Task: estimate the r2SCAN+rVV10 result for V3B2(201) [P4/mbm] deposited on Pt(100) [Fm-3m].
Answer: interface separation energy 5.54 J/m2, minimum atom–atom distance between film and substrate 2.16 Å and contact potential across the interface -1.22 eV

Task: estimate the r2SCAN+rVV10 result for Cu(111) [Fm-3m] deposited on WC(10-11) [P-6m2], lattice match 3.
Answer: interface separation energy 3.54 J/m2, minimum atom–atom distance between film and substrate 2.15 Å and contact potential across the interface 0.757 eV

Q: What does r2SCAN+rVV10 give for LiF(100) [Fm-3m] deposited on SrF2(111) [Fm-3m], lattice match 2?
A: The interface separation energy is 0.340 J/m2, the minimum atom–atom distance between film and substrate is 1.92 Å and the interfacial dipole is -0.0974 eV.

Q: What does r2SCAN+rVV10 give for Pt(110) [Fm-3m] deposited on SrTiO3(110) [Pm-3m], lattice match 2 (remark: this method failed a lab check: work of separation)?
A: The interface separation energy is 1.67 J/m2.

Q: What does r2SCAN+rVV10 give for Ni(100) [Fm-3m] deposited on PaN(100) [Fm-3m]?
A: The interface separation energy is 3.78 J/m2, the minimum atom–atom distance between film and substrate is 2.69 Å and the contact potential across the interface is 2.33 eV.

Task: estimate the r2SCAN+rVV10 result for CuTe(001) [Pmmn] deposited on TaTe2(20-1) [C2/m].
Answer: interface separation energy 0.324 J/m2, minimum atom–atom distance between film and substrate 3.80 Å and contact potential across the interface -0.247 eV

Task: estimate the r2SCAN+rVV10 result for ZrB2(0001) [P6/mmm] deposited on GaN(0001)A [P6_3mc] (remark: this method failed a lab check: work of separation).
Answer: interface separation energy 4.89 J/m2

Q: What does r2SCAN+rVV10 give for Rh(001) on Al2O3(0001) (corundum structure) (remark: this method failed a lab check: a work of adhesion's change between two substrates)?
A: The work of interfacial separation per unit area is 1.41 J/m2, the W_adh (upper limit 2 × metal surface energy) is 1.41 J/m2 and the wetting angle is 123 deg.

Task: estimate the r2SCAN+rVV10 result for ZnS(110) [F-43m] deposited on TmOI(001) [P4/nmm], lattice match 2.
Answer: interface separation energy 0.187 J/m2, minimum atom–atom distance between film and substrate 3.78 Å and interfacial dipole 0.0805 eV

Q: What does r2SCAN+rVV10 give for Sb2Te3(0001) [R-3m] deposited on Mg2Sn(111) [Fm-3m]?
A: The interface separation energy is 0.475 J/m2, the minimum atom–atom distance between film and substrate is 2.96 Å and the interfacial dipole is 0.665 eV.

Task: estimate the r2SCAN+rVV10 result for Ca2ZnN2(110) [I4/mmm] deposited on GaSe(0001) [P-6m2].
Answer: interface separation energy 0.363 J/m2, minimum atom–atom distance between film and substrate 3.18 Å and interfacial dipole -0.224 eV

Q: What does r2SCAN+rVV10 give for Fm-3m KF(100) on R-3m RbNdS2(0001), fit 2?
A: The interface separation energy is 0.196 J/m2, the minimum atom–atom distance between film and substrate is 2.74 Å and the interfacial dipole is 0.551 eV.

Task: estimate the r2SCAN+rVV10 result for MgCl2(0001) [P-3m1] deposited on ZrO2(111) [Fm-3m], lattice match 2.
Answer: interface separation energy 0.235 J/m2, minimum atom–atom distance between film and substrate 3.11 Å and interfacial dipole -0.102 eV

Q: What does r2SCAN+rVV10 give for MnTe(10-10) [P6_3/mmc] deposited on BaSnO3(100) [Pm-3m]?
A: The interface separation energy is 0.400 J/m2, the minimum atom–atom distance between film and substrate is 2.96 Å and the interfacial dipole is -0.876 eV.

Q: What does r2SCAN+rVV10 give for Rh(111) [Fm-3m] deposited on BeO(0001)A [P6_3mc] (remark: this method failed a lab check: work of separation)?
A: The interface separation energy is 1.39 J/m2.

Task: estimate the r2SCAN+rVV10 result for WB(001) [I4_1/amd] deposited on NbN(100) [Fm-3m].
Answer: interface separation energy 3.98 J/m2, minimum atom–atom distance between film and substrate 2.44 Å and contact potential across the interface 1.37 eV

Q: What does r2SCAN+rVV10 give for Sc2C(01-11) [P-3m1] deposited on ZrSiS(001) [P4/nmm]?
A: The interface separation energy is 1.39 J/m2, the minimum atom–atom distance between film and substrate is 2.47 Å and the contact potential across the interface is -1.64 eV.

Task: estimate the r2SCAN+rVV10 result for Cu(111) [Fm-3m] deposited on 4H SiC(10-10) (remark: this method failed a lab check: work of separation).
Answer: interface separation energy 2.93 J/m2

Task: estimate the r2SCAN+rVV10 result for MgSb2O6(001) [P4_2/mnm] deposited on BaS3(001) [P-42_1m], lattice match 2.
Answer: interface separation energy 1.28 J/m2, minimum atom–atom distance between film and substrate 1.59 Å and interfacial dipole 0.492 eV

Task: estimate the r2SCAN+rVV10 result for WO3(001) [P4/nmm] deposited on BiVO4(010) [C2/c].
Answer: interface separation energy 0.450 J/m2, minimum atom–atom distance between film and substrate 2.57 Å and interfacial dipole -0.764 eV

Q: What does r2SCAN+rVV10 give for Pm-3m BaZrO3(110) on R-3 ZnTiO3(10-14)?
A: The interface separation energy is 1.68 J/m2, the minimum atom–atom distance between film and substrate is 1.87 Å and the interfacial dipole is -1.24 eV.

Q: What does r2SCAN+rVV10 give for Nb(110) [Im-3m] deposited on TaAs2(20-1) [C2/m]?
A: The interface separation energy is 4.51 J/m2, the minimum atom–atom distance between film and substrate is 2.61 Å and the contact potential across the interface is -0.507 eV.

Q: What does r2SCAN+rVV10 give for TiO2(100) [P4_2/mnm] deposited on CaI2(0001) [P-3m1]?
A: The interface separation energy is 0.166 J/m2, the minimum atom–atom distance between film and substrate is 3.26 Å and the interfacial dipole is 0.0856 eV.

Q: What does r2SCAN+rVV10 give for P63/mmc Zr(0001) on P63/mmc Hf2S(0001), fit 3?
A: The interface separation energy is 4.43 J/m2, the minimum atom–atom distance between film and substrate is 2.64 Å and the contact potential across the interface is -1.76 eV.